First-principles data

An F atom (bonded to 2 Hf of the surface) of reacted F2 (split into 2 × F (on Hf)) on amorphous HfO2 with 6.7 F per nm² (coverage 0.84 per nm²) was studied in HSE06 ΔSCF on r²SCAN+rVV10 geometries (remark: not checked against measurements; one small patch, and a learned potential made the glass; the surface is metastable, as it has a lower form; other products may be lower), where its core-level F 1s binding-energy shift (relative to F bonded to F in gaseous F2) equals -6.70 eV.
An F atom (bonded to B; accepting an H bond from N; one of 3 alike) of intact adsorbed BF3 on NH-terminated TiN(111) (1 ML of NH on the sites of the next N layer) (θ = 1.08 nm⁻²) was studied in RPBE ΔSCF on r²SCAN+rVV10 geometries (remark: not checked against measurements; an idealized termination), where its core-level F 1s binding-energy shift (relative to F bonded to B in gaseous BF3, after adding the adsorbate-free surface's work function) equals -6.63 eV.
An F atom (bonded to Si of the surface; one of 3 alike) of reacted ClF3 (split into Cl (on Si) and 3 × F (on Si)) on Si0.5Ge0.5(100)(2×1) surface with one chlorine atom bonded to each end of every dimer (θ = 0.82 nm⁻²) was studied in r²SCAN ΔSCF on r²SCAN+rVV10 geometries (remark: not checked against measurements; one random arrangement of the alloy; other products may be lower), where its core-level F 1s binding-energy shift (relative to F bonded to Cl in gaseous ClF3, a mean over 3 such atoms) equals -1.26 eV, its initial-state part of the F 1s shift (relative to F bonded to Cl in gaseous ClF3, a mean over 3 such atoms) equals -0.11 eV and its final-state (screening) part of the F 1s shift (relative to F bonded to Cl in gaseous ClF3, a mean over 3 such atoms) equals -1.15 eV.
Within PBEsol ΔSCF on r²SCAN+rVV10 geometries, an F atom (bonded to 2 In of the surface) of reacted XeF2 (split into FXe (on O) and F (on In)) on uncovered (111) face of In2O3 in its bixbyite form (θ = 0.56 nm⁻²) (remark: not checked against measurements; other products may be lower) is found to have a core-level F 1s binding-energy shift (relative to F bonded to Xe in gaseous XeF2) of -2.85 eV.
An F atom (in F6W; bonded to W, and to 2 Zn of the surface) of reacted WF6 (split into F5W (on O and Zn) and F (on Zn)) on wurtzite ZnO(10-10) fluorinated to 11.9 F/nm² (θ = 0.75 nm⁻²) was studied in PBEsol ΔSCF on r²SCAN+rVV10 geometries (remark: not checked against measurements; the surface is metastable, as it has a lower form; other products may be lower), where its core-level F 1s binding-energy shift (relative to F bonded to W in gaseous WF6) equals -1.48 eV.